Simulation summary

HfGe₂ in P6₂22 was studied in HSE06 (remark: doubtful: it includes the strain energy of another functional's geometry), where its ΔH_f equals -0.46 eV/atom.
Co₂Ag₃Al₂ in P-1 was studied in MGGAC, where its calculated VBM–CBM gap equals 0.00 eV.
When CeCoGe3 (I4mm) is measured, the band gap is 0 eV (BaNiSn3 type, a metal, no gap). Within optPBE-vdW, CeCoGe3 in I4mm is found to have a calculated VBM–CBM gap of 0.00 eV.
As substituting for Ga in Ta2GaC MAX phase in P63/mmc (1 in 8) was studied in rev-vdW-DF2, where its density of states N(E) averaged over approximately E_F ± 0.4 eV equals 0.396 states/eV per atom.
Within vdW-DF2, a Br-for-Se substitution (Br(Se)) in BaYAgS₂Se in Cmcm (1 in 6) (remark: doubtful: it includes the strain energy of another functional's geometry) is found to have a ΔE_sub of 0.78 eV.
A freestanding sheet of ordered GaSe₀.₅S₀.₅ in Pm (1 layer) was studied in HSE06+D3(BJ) (remark: doubtful), where its effective mass of electrons equals 0.44 m₀.
A neutral Ag self-interstitial (Agᵢ) in AuAg₅Te₈ in I-4 (28-atom cell, from the pure elements) was studied in r²SCAN, where its energy of formation equals 0.25 eV.
Within r²SCAN, a (110)-oriented surface of Ta₄GaB in P4/mcc (8.5 Å film) (remark: doubtful) is found to have a density of states N(E) averaged over approximately E_F ± 0.2 eV of 0.696 states/eV per atom.
Within r²SCAN, a Pd-for-Rh substitution (Pd(Rh)) in Nb₅Ir₄Rh in P4/mmm (1 in 4) is found to have a density of states N(E) averaged over approximately E_F ± 0.4 eV of 0.773 states/eV per atom.
Within r²SCAN, Pt2Te in P63/mmc is found to have a length of lattice vector a of 3.912 Å, a lattice constant c of 8.850 Å, a theoretical density of 14.66 g/cm3, a mean nearest-neighbour distance of 2.692 Å and a minimum distance between any two atoms of 2.692 Å.
A (100)-oriented surface of MgCd₂O₃ in Cmc2₁ (15.8 Å film) was studied in HSE06, where its calculated direct gap E_g,dir equals 2.348 eV.
Ti₂MnRh₂AuAlGa in I2₁2₁2₁ was studied in PET-OMat-S (machine-learned potential), where its polycrystalline transverse sound velocity equals 2.617 km s⁻¹ and its elastic Debye temperature θ_D equals 358.9 K.
LaY₃Pd₁₂ in P4/mmm was studied in r²SCAN, where its density of states N(E) averaged over approximately E_F ± 0.4 eV equals 0.423 states/eV per atom.
Within LC-ωPBE, Rb₂CuF₅ in P4/mmm (remark: doubtful) is found to have a calculated maximum gap around the Fermi energy of 8.920 eV.
A (100)-oriented surface of BeAg₂SnS₄ in I-42m (13.1 Å film) was studied in HISS (remark: doubtful: it includes the strain energy of another functional's geometry), where its surface formation energy equals 0.81 J m-2.
Within HSE06+D3, SbSeBr in P3m1 is found to have a G_H of 10.74 GPa, an isotropic Young's modulus in the Voigt–Reuss–Hill (VRH) scheme of 27.26 GPa, a C11 of 60.76 GPa, a C12 of 20.03 GPa, a C13 of 7.48 GPa and a C33 of 18.75 GPa.
A (001)-oriented surface of IrNi₂ in I4/mmm (10.3 Å film) was studied in r²SCAN, where its mean nearest-neighbour distance equals 2.483 Å, its film thickness (nucleus to nucleus) equals 8.468 Å and its minimum distance between any two atoms equals 2.461 Å.
Within HISS, a (10-10)-oriented surface of GdPdTl in P-62m (20.0 Å film) (remark: doubtful: it includes the strain energy of another functional's geometry) is found to have a surface formation energy of 1.25 J m-2.
TiPd₈ in I4/mmm was studied in r²SCAN, where its density of states N(E) averaged over approximately E_F ± 0.2 eV equals 0.929 states/eV per atom.
Within HSE06, Ta₃In in P4/mmm (remark: doubtful: it includes the strain energy of another functional's geometry) is found to have a ΔH_f of -0.03 eV/atom.
Within r²SCAN, a (001)-oriented surface of Ti₂WCu₄Al in P2₁/m (11.3 Å film) is found to have a surface formation energy of 2.14 J m-2.
Within GAM, a neutral Au-on-Sn antisite (next to 1 Ag, 2 Au and 3 Pd) in Pd2AuAgSn4 in P2/m (32-atom cell) is found to have a density of states N(E) averaged over approximately E_F ± 0.4 eV of 0.400 states/eV per atom.
ScZrRuIr in Imm2 was studied in PBEsol, where its volume equals 16.6 Å³/atom.
SrCuNiP₂ in I-4m2 was studied in SevenNet-l3i5 (machine-learned potential), where its G_H equals 36.81 GPa, its isotropic Young's modulus in the Voigt–Reuss–Hill (VRH) scheme equals 94.34 GPa, its C11 equals 151.4 GPa, its C12 equals 43.55 GPa, its C13 equals 59.55 GPa and its C33 equals 68.08 GPa.
Within r²SCAN+SOC, a neutral vacant Ge site (Va(Ge)) (site 1 of 2) in BaIr₄Ge₆ in I-42m (33-atom cell) is found to have a density of states N(E) averaged over approximately E_F ± 0.4 eV of 0.264 states/eV per atom.
Within LDA, a neutral Se-on-S antisite (site 6 of 7) in Cd7HgS7Se in R3m (48-atom cell, from the pure elements) (remark: doubtful: it includes the strain energy of another functional's geometry) is found to have an energy of formation of 0.21 eV.
Within HSE06, a Si-for-Al substitution (Si(Al)) in Y₂Cu₃Zn₄Al in P-4m2 (1 in 4) is found to have a ΔE_sub of 0.02 eV.
Ga₅Al₃N₇P in P3m1 was studied in SevenNet-0 (machine-learned potential), where its ΔH_f equals -0.67 eV/atom.
Within r²SCAN, Mn₄Pd₈MgInBi₂ in C2/m is found to have a volume of 16.8 Å³/atom.
NiSe₂ in I4₁/amd was studied in HISS, where its density of states N(E) averaged over approximately E_F ± 0.4 eV equals 0.218 states/eV per atom.
A Pb-for-Sb substitution (Pb(Sb)) (7-fold site) in RbSb in P2₁2₁2₁ (1 in 16) was studied in r²SCAN, where its total spin moment per cell equals 1 μB and its highest spin moment of any atom equals 0.265 μB.
Within HSE06, a Pd-for-Pt substitution (Pd(Pt)) in TaPt in P4/nmm (1 in 16) is found to have a density of states N(E) averaged over approximately E_F ± 0.4 eV of 0.350 states/eV per atom.